Simulation summary

Cu3 Ni2 Zn1 [P6/mmm] | HSE06 hybrid DFT | formation energy per atom: 0.16 eV atom⁻¹
Y4Au3Cd [P4/mmm] | r2SCAN meta-GGA | lowest ω_opt(Γ) (< 0 if imaginary): 38.26 1/cm
Au2 Hf1 Pd3 [Cmmm] | PBEsol+SOC | density of states within about 0.2 eV of the Fermi energy: 0.340 states/eV per atom
In1 Nb1 Ti2 [P4/mmm] | r2SCAN meta-GGA | average volume per atom: 18.3 Å3/atom
ordered Sc0.25Ga0.25Al0.5N [Cmmm], ε_biax = +2% in the (100) plane, all other strains zero | HSE06 hybrid DFT | computed smallest direct gap: 3.580 eV
Hf1 Zr2 [P6/mmm], -0.5% (0001) biaxial strain | HSE06 hybrid DFT | density of states within about 0.2 eV of the Fermi energy: 0.514 states/eV per atom | Fermi velocity averaged over the Fermi surface: 3.830 10⁵ m/s | E(ε) − E(0): 0.865 meV per atom | average of the two in-plane principal stresses (tension taken as positive): -1.232 GPa
1T-SiTe2 [P-3m1], on the lattice of AsTe2 | DFT-LDA | density of states within about 0.2 eV of the Fermi energy: 0.561 states/eV per atom
Au3 Pd1 Pt8 [C2/m] | EAM (force field) | modulus of rigidity (Hill average): 42.56 GPa | isotropic Young's modulus in the Voigt–Reuss–Hill (VRH) scheme: 120.2 GPa | highest Gamma-point phonon wavenumber of the calculated cell: 166.7 1/cm | mixing enthalpy with respect to I4/mmm Pt2Pd and I4/mmm Pt2Au: -0.264 meV per atom | Poisson's ratio ν_H in the Hill approximation: 0.412 | aggregate compressional wave velocity V_P: 3.763 km s⁻¹
L12 titanium trialuminide [Pm-3m] | TM | average volume per atom: 15.3 Å3/atom
ordered Mg0.75Zn0.25O [P-6m2], uniaxial strain ε = +3% along [11-20] | PET-OMAD-S (machine-learned potential) | average lattice thermal conductivity at 300 K: 24.45 W/(m·K) | basal-plane (⊥ c) lattice thermal conductivity at T = 300 K: 21.18 W/(m·K) | κ_ph ∥ c at 300 K: 30.98 W/(m·K) | orientation-averaged phonon thermal conductivity at 300 K for isotopically pure material: 25.37 W/(m·K)
Pt2 Rb1 Se3 [R-3m] | DFT-LDA | computed smallest direct gap: 0.834 eV
B1 N1 Zr3 [R32], lattice fixed to that of Zr3CN | HSE12 | computed electronic band gap: 0.00 eV
ordered ZnS0.75Te0.25 [Amm2] | DFT (PBEsol) | lowest ω_opt(Γ) (< 0 if imaginary): 46.94 1/cm
Mg1 S3 Zn2 [P3m1], pressure: 2 GPa | r2SCAN meta-GGA | computed electronic band gap: 3.04 eV
Al2 Ir1 Rh1 [Fm-3m] | PET-OMAD-S (machine-learned potential) | average volume per atom: 13.2 Å3/atom
PbRuTeO6 [P312] | HSE06 hybrid DFT (remark: without LO-TO splitting) | highest Γ-point phonon frequency: 678 1/cm